DFT results

According to DFT-PBE, GeSc2SeTe3 (Imm2, orthorhombic) (+4.5% biaxial strain in (100), no Poisson relaxation) has an average nearest-neighbor distance of 2.780 angstrom, a minimum first-shell distance around Se of 2.540 angstrom and a maximum distance from Se to its first-shell neighbors of 2.910 angstrom. At the DFT-PBE level, CaCdAlSi2 (P3m1, trigonal) (at the lattice parameters of SrCdAlSi2) shows an average nearest-neighbor distance of 2.736 angstrom and a mean bond length between the Ca site and its 6 nearest neighbours of 3.179 angstrom. At the DFT-PBE level, AgInO2 (Cmcm, orthorhombic) (at the lattice parameters of AgFeO2) shows an average nearest-neighbor distance of 2.018 angstrom and a mean bond length between the In site and its 6 nearest neighbours of 2.096 angstrom. According to DFT-PBE, a sheet of WMoS4 (+1% biaxial strain in its plane) has an average nearest-neighbor distance of 2.421 angstrom, a thickness t measured between outermost atomic centres of 3.114 angstrom, a minimum first-shell distance around S of 2.418 angstrom and a maximum distance from S to its first-shell neighbors of 2.428 angstrom. At the DFT-PBEsol level, Cd2WMoO8 (P2, monoclinic) (+2.4% [001] uniaxial strain, lateral dimensions fixed) shows an average nearest-neighbor distance of 1.904 angstrom, a minimum first-shell distance around Mo of 1.772 angstrom and a maximum distance from Mo to its first-shell neighbors of 1.920 angstrom. At the PBE+D3(BJ) level, W2Mo2S7Se (P3m1) (+2% biaxial strain in the (0001) plane, other dimensions held) shows an average nearest-neighbor distance of 2.429 angstrom, a minimum first-shell distance around Se of 2.535 angstrom and a maximum distance from Se to its first-shell neighbors of 2.535 angstrom. At the DFT (r2SCAN) level, LiScSe2 (Pna2_1, orthorhombic) (at the lattice parameters of LiInSe2) shows an average nearest-neighbor distance of 2.568 angstrom and a mean bond length between the Sc site and its 4 nearest neighbours of 2.568 angstrom. At the DFT-PBEsol level, hexagonal Li3P (P6_3/mmc, hexagonal) (remark: doubtful) shows an average nearest-neighbor distance of 2.458 angstrom, a length of lattice vector c of 7.505 angstrom and a d_avg (Li site to first-shell neighbours) of 2.820 angstrom. In the lab, Li3P (P63/mmc) shows a = 4.26, c = 7.58 Å (Na3As type). At the DFT-PBE level, SnSi6C7 (I-4m2) (+2% biaxial strain in the (001) plane, other dimensions held) shows an average nearest-neighbor distance of 1.949 angstrom, a minimum first-shell distance around C of 1.918 angstrom and a maximum distance from C to its first-shell neighbors of 2.154 angstrom. According to DFT-PBEsol, Sn2STe (C2/m, monoclinic) (at the lattice parameters of Pb2STe) has an average nearest-neighbor distance of 2.871 angstrom and a mean bond length between the Sn site and its 6 nearest neighbours of 3.098 angstrom. At the DFT (r2SCAN) level, cubic PbTiO3 (Pm-3m) (started as Pmmm) shows an average nearest-neighbor distance of 2.133 angstrom, a lattice constant a of 3.940 angstrom and a shortest distance between lead and a neighbouring atom of 2.786 angstrom. Measurements on it find a = 3.96 Å (cubic perovskite). At the DFT-PBEsol level, an isolated sheet of Y2CNIBr (at the lattice parameters of La2CNIBr) shows an average nearest-neighbor distance of 2.193 angstrom, a thickness t measured between outermost atomic centres of 6.314 angstrom and a d_avg (Y site to first-shell neighbours) of 2.548 angstrom. According to DFT (LDA), SnSi4C5 (R3m, rhombohedral) (+2.4% biaxial strain in (10-10), no Poisson relaxation) has an average nearest-neighbor distance of 1.926 angstrom, a minimum first-shell distance around C of 1.870 angstrom and a maximum distance from C to its first-shell neighbors of 2.069 angstrom. According to DFT-PBEsol, TiBiFe2O6 (R3, rhombohedral) (-3% biaxial strain in (11-20), no Poisson relaxation) has an average nearest-neighbor distance of 1.959 angstrom, a minimum first-shell distance around Ti of 1.919 angstrom and a maximum distance from Ti to its first-shell neighbors of 2.027 angstrom. According to PBE+D3(BJ), Cd2Sb2Te5 (P-3m1) (+2.25% uniaxial strain along [11-20], other dimensions held) has an average nearest-neighbor distance of 2.988 angstrom, a minimum first-shell distance around Cd of 2.979 angstrom and a maximum distance from Cd to its first-shell neighbors of 3.045 angstrom. At the r²SCAN+rVV10 level, SnCdO2 (P4mm, tetragonal) (at the lattice parameters of SnGeO2) shows an average nearest-neighbor distance of 2.124 angstrom and a mean bond length between the Cd site and its 4 nearest neighbours of 2.217 angstrom. At the DFT-PBE level, an isolated sheet of Pb2SSe (+2% in-plane uniaxial strain perpendicular to the shortest lattice vector, other dimensions fixed) shows an average nearest-neighbor distance of 2.757 angstrom, a thickness t measured between outermost atomic centres of 2.803 angstrom, a minimum first-shell distance around S of 2.697 angstrom and a maximum distance from S to its first-shell neighbors of 3.350 angstrom. At the DFT-PBEsol level, V2H (C2/m) (+3% biaxial strain in the (001) plane, other dimensions held) shows an average nearest-neighbor distance of 1.802 angstrom, a minimum first-shell distance around V of 1.802 angstrom and a maximum distance from V to its first-shell neighbors of 1.802 angstrom. At the DFT-PBEsol level, an isolated sheet of SnCdSSe (+0.8% equibiaxial in-plane strain) shows an average nearest-neighbor distance of 2.555 angstrom, a thickness t measured between outermost atomic centres of 2.698 angstrom, a minimum first-shell distance around Cd of 2.489 angstrom and a maximum distance from Cd to its first-shell neighbors of 2.594 angstrom. At the DFT-PBEsol level, an isolated sheet of TaMoTe4 shows an average nearest-neighbor distance of 2.735 angstrom, a thickness t measured between outermost atomic centres of 3.799 angstrom, a lattice constant a of 3.550 angstrom, a b-axis lattice constant of 6.143 angstrom and a mean bond length between the Te site and its 3 nearest neighbours of 2.754 angstrom. At the DFT (LDA) level, Rb4Cl3Br (Pmmm, orthorhombic) (at the lattice parameters of Cs4Cl3Br) shows an average nearest-neighbor distance of 3.431 angstrom and a d_avg (Rb site to first-shell neighbours) of 3.630 angstrom. At the DFT-PBEsol level, RuNbO4 (Cmmm, orthorhombic) (at the lattice parameters of TaNbO4) shows an average nearest-neighbor distance of 2.027 angstrom and a mean bond length between the Ru site and its 6 nearest neighbours of 2.048 angstrom. At the DFT-PBE level, ZnGeN2 (Pna2_1, orthorhombic) (at the lattice parameters of ZnSiN2) shows an average nearest-neighbor distance of 1.866 angstrom and a mean bond length between the Ge site and its 4 nearest neighbours of 1.837 angstrom. According to DFT-PBE, Ta2CSi (Pmm2, orthorhombic) (at the lattice parameters of Hf2CSi) has an average nearest-neighbor distance of 2.445 angstrom and a d_avg (Ta site to first-shell neighbours) of 2.318 angstrom. According to DFT-PBEsol, HfSiO4 (I4_1/a, tetragonal) (at the lattice parameters of HfGeO4) has an average nearest-neighbor distance of 1.767 angstrom and a mean bond length between the Si site and its 4 nearest neighbours of 1.684 angstrom. At the DFT-PBEsol level, an isolated sheet of PbSnNF (+1.2% equibiaxial in-plane strain) shows an average nearest-neighbor distance of 2.294 angstrom, a thickness t measured between outermost atomic centres of 2.479 angstrom, a minimum first-shell distance around Pb of 2.402 angstrom and a maximum distance from Pb to its first-shell neighbors of 2.402 angstrom. At the DFT-PBEsol level, purple plague (AuAl2) (Fm-3m) (on the lattice of AuGa2) shows an average nearest-neighbor distance of 2.641 angstrom and a mean bond length between the Al site and its 4 nearest neighbours of 2.641 angstrom. According to DFT-PBEsol, an isolated sheet of AgGaSSe has an average nearest-neighbor distance of 2.415 angstrom, a thickness t measured between outermost atomic centres of 4.020 angstrom, a lattice constant a of 3.940 angstrom and a mean bond length between the Ag site and its 4 nearest neighbours of 2.361 angstrom. According to DFT (r2SCAN), NbCoSi (P-62m, hexagonal) (shear strain of +2.25% between the [0001] and [1-100] directions) has an average nearest-neighbor distance of 2.426 angstrom, a minimum first-shell distance around Si of 2.344 angstrom and a maximum distance from Si to its first-shell neighbors of 2.620 angstrom. According to DFT-PBEsol, LuRe6Sn6 (P6/mmm, hexagonal) (+2.4% biaxial strain in (0001), no Poisson relaxation) has an average nearest-neighbor distance of 2.856 angstrom, a minimum first-shell distance around Lu of 3.169 angstrom and a maximum distance from Lu to its first-shell neighbors of 3.615 angstrom. According to DFT-PBE, Zn3Ga2O6 (R3m) (+1.5% shear strain between [11-20] and [1-100]) has an average nearest-neighbor distance of 1.979 angstrom, a minimum first-shell distance around Zn of 1.992 angstrom and a maximum distance from Zn to its first-shell neighbors of 1.999 angstrom. According to r²SCAN+D3(BJ), TaNbW2S8 (P1, triclinic) (-3% biaxial strain in (100), no Poisson relaxation) has an average nearest-neighbor distance of 2.400 angstrom, a minimum first-shell distance around Ta of 2.418 angstrom and a maximum distance from Ta to its first-shell neighbors of 2.437 angstrom.